RPBE//r2SCAN+rVV10 predicts that the etch step (*O)2Si(OH)2 + HCl(g) → (*O)SiCl(OH)2 + *OH (HCl breaking the Si-O back bond) on amorphous SiO₂ with an OH coverage of 4.1 nm⁻² (1.45 nm² cell, Si site starting with 1.60, 1.63, 1.64 and 1.64 Å bonds to O) (remark: r2SCAN+rVV10 missed its lab check on barriers; one patch of a glass that a learned potential made; one site of one small amorphous model; the surface is metastable, as it has a lower form) has an activation energy from the adsorbed state of 1.34 eV, a ΔETS (relative to the separated reactants) of 1.49 eV, an activation energy of the reverse reaction of 1.51 eV and an overall barrier height, max(Ej − Ei) for state j after state i of 1.49 eV.
r2SCAN meta-GGA predicts that the recoil ejection of HfF from the surface of initially bare monoclinic HfO2(-111), then modified (O replaced by 2 F: 0.8 per nm²) (kick along the outward normal to the group HfF as a whole with ligands that it shared with its neighbours, which has 5 Hf-O, 1 Hf-F and 1 F-Hf bonds to the surface and whose Hf lies 1.23 Å below the highest atom, 1.31 nm² cell at 0 K) has a pre-recoil average Bader net charge of the fluorine atoms bonded to it of -0.76 e, a pre-recoil average Bader net charge of the hafnium atoms bonded to it of 2.64 e and a pre-recoil average Bader net charge of the oxygen atoms bonded to it of -1.30 e.
optB88-vdW//rev-vdW-DF2 gives the breakup of surface-bound SiCl₂I₂ into surface-bound SiClI₂ and Cl fragments on (021)-oriented, Si-terminated C49 TiSi₂ (crystal axes chosen so that a < c < b) (remark: the same calculation in rev-vdW-DF2 missed its lab check; a lower path, on which other bonds change too, may exist) an activation barrier relative to the adsorbed reactant of 0.49 eV and a transition-state energy relative to the gas-phase reactant of -0.20 eV.
r2SCAN meta-GGA gives the Ga_{Zr}-Va_{O} associate in baddeleyite (ZrO₂) (q = +1, 3-fold coordinated O site, host O–Zr bond lengths 2.05–2.16 Å) (remark: such values missed their lab check) an initial-state O 1s core-level shift ΔEB with respect to the perfect crystal for the atom at 1.6 Å from the defect centre of 0.50 eV, an initial-state O 1s core-level shift ΔEB with respect to the perfect crystal for the atom at 1.8 Å from the defect centre of 0.42 eV, an initial-state O 1s core-level shift ΔEB with respect to the perfect crystal for the atom at 2.1 Å from the defect centre of 0.13 eV, an initial-state O 1s core-level shift ΔEB with respect to the perfect crystal for the atom at 2.6 Å from the defect centre of -0.23 eV, an initial-state O 1s core-level shift ΔEB with respect to the perfect crystal for the atom at 3.0 Å from the defect centre of 0.23 eV and an initial-state O 1s core-level binding-energy shift relative to the perfect crystal (single atom 3.1 Å from the defect center, lower value of the 2 inequivalent sites at that distance) of -0.11 eV.